Calculated properties

With r2SCAN+rVV10, we obtain for the etch step Cl2(g) → Cl (held as an anion, near the surface but with no covalent bond to it) + Cl (on the site's own Si and its neighbour Si), with the surface's Si-Si parted (the first reaction of Cl2 near the Si-Ge back bond of (*Ge)(*Si)(*SiCl)SiCl; Ge in place of one of the site's Si neighbours) on Si(100)-(2×1), with one Cl on each dimer atom (1.18 nm² cell) (remark: so low a frequency is only rough) a lower-bound value of the transition structure's imaginary frequency of 90 cm⁻¹.
With r2SCAN+rVV10, we obtain for the reaction O-VCl3* + NH3 → O-VCl2(NH2)* + HCl (co-reactant's ligand exchange; following O-H* + VCl4 → O-VCl3* + HCl; the grafted V is bonded to one O and one OH of the surface) on hydroxylated α-cristobalite SiO2(101) with 4.9 single silanols per nm² (cell cross-section 1.63 nm² parallel to the surface) a lower bound on the imaginary mode frequency at the first-order saddle point of 200 cm⁻¹.